In2Sn2S5 in P21/m | r²SCAN+rVV10 | formation energy: -0.65 eV per atom
tetragonal Rh2FeAl in P4/mmm, No. 123 | r2SCAN | mass per unit volume: 9.01 g/cm3 | formation energy ΔE_cp relative to the most competing phases: 22 meV per atom | cohesive energy of the solid: 5.49 eV per atom | electronic density of states at the Fermi level N(E_F): 0.38 per eV per atom
rhombohedral Hg6Ti2VS6 in R-3, No. 148, double counting: fixed, bands: r2scan, kelvin: 600 | r²SCAN+DMFT at 600 K with a fixed double counting | relative DMFT spectral weight of the magnetic ions at the poorer gap edge (taken as 0 for no gap or a gap set by a wide band): 0.00 %
orthorhombic MnCrF7 in Cccm, No. 66 | r²SCAN+U+rVV10 | calculated bandgap energy: 0.78 eV
tetragonal Ta3WMoB5O20 in I41md, No. 109 | HSE06 | modulus of elasticity (HSE06): 408 GPa | shear modulus calculated with the HSE06 hybrid functional: 161 GPa | modulus of volume elasticity: 291 GPa
orthorhombic InAlSe2S in Cmc21, No. 36 | r²SCAN+rVV10 | mass per unit volume: 4.48 g/cm3 | formation energy ΔE_cp relative to the most competing phases: 39 meV per atom | cohesive energy of the solid: 3.86 eV per atom
orthorhombic AuNbSbTe4 in Pnma, No. 62 | r²SCAN+rVV10 | formation energy: -0.27 eV per atom
trigonal CaSn2Se4F2 in P-3m1, No. 164 | r2SCAN | mean atomic volume: 26.8 Å³ per atom
tetragonal CuZn3Fe8O16 in P-4m2, No. 115 | r²SCAN+U | bulk elastic modulus: 183 GPa
tetragonal Na2CdZnBr4 in I-42m, No. 121, (301) facet | r2SCAN (remark: perhaps lowered by a distortion) | γ_surf: 0.06 J m⁻²
monoclinic Rb3LaF6 in P21/c, No. 14 | PBE0 | formation energy: -3.42 eV per atom
ZnCo3S4 in Pmn21 | r2SCAN | largest atom-resolved magnetic moment: 2.25 Bohr magnetons | magnetization: 0.00 T